rev-vdW-DF2 predicts that the reaction Ir(MeCp)(chd)* → Ir(chd)* + (MeCp)* on Ir(211) (chd: 1,3-cyclohexadiene) has an Ir-C bond length in the transition state (breaking bond) of 2.46 Å, an absolute value of the transition-state imaginary frequency, frozen slab of 96 1/cm, a q_Bader(ads) at the TS of -0.14 e and a zero-point energy correction to the forward activation energy of -0.02 eV.